| compound | system | functional | distance between the Ag-Ag neighbours that the load stretches most (at 0% strain) [Å] | largest interstitial hole radius at 0% strain, measured to the nearest atom centre [angstrom] |
|---|---|---|---|---|
| fcc Ag Σ5(310)[001] symmetric tilt grain boundary with substitutional Ga | 0.27 nm² of boundary per Ga atom, tensile test along the boundary normal at T = 0 K, in-plane lattice constants held fixed, 40-site bicrystal, shortest in-plane dimension 4.1 Å, boundary separation 13 Å, zero strain at the length of the solute-free bicrystal | r2SCAN | 3.31 | 2.3 |